Calculated properties

Cd2Mg5Hg3S8TeSe (Pm) | MACE-MPA-0 (machine-learned potential) | bulk modulus B: 46 GPa
monoclinic ordered CdS<sub>0.5</sub>Te<sub>0.25</sub>Se<sub>0.25</sub> (Pm) | Stillinger-Weber (force field) | bulk modulus B: 54 GPa
In2GaAlSbAs3 (Cm) | PET-OMAD-S (machine-learned potential) | bulk modulus B: 53 GPa
monoclinic ZrSnO<sub>4</sub> (P2<sub>1</sub>/c) | PET-OMAD-S (machine-learned potential) | bulk modulus B: 220 GPa